First-principles data

Task: estimate the r2SCAN+rVV10 result for a Pca2_1 Hf₀.₅Zr₀.₅O₂ (011) slab in vacuum (8 cation layers) (polar c axis, alternating Hf and Zr planes, 1 O per 37 Å² cell on each surface replaced by 2 F apiece, surfaces labeled by the as-cut polarization) (remark: not checked against measurements; the film left that phase as it relaxed, and what it became depends on the search; the k-mesh can miss a band edge).
Answer: ionisation energy (polarization's positive face) 7.79 eV, ionisation energy (polarization's negative face) 7.84 eV, electron affinity (polarization's positive face) 3.53 eV, electron affinity (polarization's negative face) 3.58 eV and theoretical band gap (counting any surface states) 4.26 eV

Q: What does one-shot HSE06 on r2SCAN+rVV10 orbitals and geometries give for an unsupported (001) nanosheet comprising 12 cationic layers of t-HfO₂ (P42/nmc) (indices in the a, b, c = 3.6, 3.6, 5.2 Å setting, adsorbate-free) (remark: not checked against measurements; the k-mesh can miss a band edge)?
A: The ionisation energy (mean of both faces) is 8.46 eV, the electron affinity (mean of both faces) is 2.95 eV and the theoretical band gap (counting any surface states) is 5.52 eV.

Q: What does one-shot HSE06 on r2SCAN+rVV10 orbitals and geometries give for a free-standing (010) film of 6 cation layers cut from monoclinic (P21/c) ZrO2 (at -1.5% biaxial strain, bare) (remark: not checked against measurements; the k-mesh can miss a band edge)?
A: The ionisation energy (mean of both faces) is 9.01 eV, the electron affinity (mean of both faces) is 3.79 eV and the theoretical band gap (counting any surface states) is 5.22 eV.